Simulation summary

Compound	Space group	System	Method	Remark	Result
orthorhombic Sr₂LaNbO₆	Pmm2	(001) plane strained biaxially by +3%, remaining dimensions unchanged	PBE0@PBE	-	calculated Eg 4.77 eV
orthorhombic Sc₂PbS₄	Pnma	-1.2% isotropic strain within the (001) plane	GGA-PBE	-	calculated lowest direct bandgap 1.667 eV
orthorhombic perovskite barium titanate	-	-3% isotropic strain within the (010) plane	GGA-PBE	-	strain energy Es 24.28 meV/atom; mean in-plane stress (negative in compression) -9.995 GPa
rhombohedral Pb₃Ge₃WO₁₂	R3	-1% isotropic strain within the (0001) plane	GGA-PBEsol	doubtful	CBM effective mass 2.59 m₀
Ti3PtSi4	Pm	-	GGA-PBE	-	calculated Eg 0.00 eV
Pb2TiNbO6	P4/mmm	-	GGA-PBEsol	-	theoretical density 8.556 g/cc; average nearest-neighbor distance 2.131 Å; lattice parameter a 3.984 Å; length of lattice vector c 7.962 Å; mean Nb-site bond distance (CN = 6) 1.997 Å
tetragonal InH₂F	P4/mmm	-	PET-MAD-S 1.6 (machine-learned potential)	-	modulus of rigidity (Hill average) 27.24 GPa; Hill-averaged Young's modulus 71.60 GPa; second-order elastic constant C11 132.4 GPa; second-order elastic constant C12 20.95 GPa; second-order elastic constant C13 8.84 GPa; second-order elastic constant C33 256.3 GPa
Pd2Te2SeS	Pm	-	r²SCAN	-	N(E) within ~0.2 eV of EF 0.384 states/eV per atom
orthorhombic GeSiO₄	Cmmm	-0.8% [100] uniaxial strain	GGA-PBEsol	-	CBM effective mass 0.35 m₀
rhombohedral InGaPAs	R3m	-	PET-OMat-S (machine-learned potential)	without LO-TO splitting	highest-frequency Γ mode without LO–TO splitting 304 1/cm
orthorhombic MnFeCo₂Ni₄	Pmm2	+2.25% isotropic strain within the (001) plane	GGA-PBE	-	N(E) within ~0.2 eV of EF 0.874 states/eV per atom; DOS spin polarization near EF -24.92 %; maximum atom-resolved spin moment 3.244 μ_B
cubic Ca₂NdIn	Fm3̄m	-	GGA-PBE	-	E_form -0.11 eV/atom
rhombohedral V₂CO	R3̄m	at p = 6 GPa	LDA	-	volume 8.6 Å³/atom
hexagonal RuAl (ruthenium aluminide)	P6̄m2	constrained to the RuIr lattice	SevenNet-l3i5 (machine-learned potential)	without LO-TO splitting	highest-frequency Γ mode without LO–TO splitting 383 1/cm
monoclinic ZnC₂S₄	P2₁/c	-1% [001] uniaxial strain	LDA	-	N(E) within ~0.4 eV of EF 0.252 states/eV per atom
TaV2ReS8	P2/m	-	r²SCAN+rVV10	-	N(E) within ~0.4 eV of EF 0.560 states/eV per atom